Computed values

## triclinic Ba<sub>2</sub>MnN<sub>3</sub> in #2
WC results
remark: doubtful: it includes the strain energy of another functional's geometry
ΔE<sub>f</sub>: -1.1 eV per atom

## Pb2HgZn2Te5 in R3m
DFT-r2SCAN results
direction-averaged hole mass m<sub>h</sub> (harmonic mean): 0.511 mₑ

## Mg2GeO4 in I-42d
SevenNet-l3i5 (machine-learned potential) results
softest optical mode frequency at q = 0 (negative if unstable): 109.0 1/cm

## hexagonal ZrO
LDA (VWN) results
density of states within about 0.2 eV of the Fermi energy: 0.058 states/eV per atom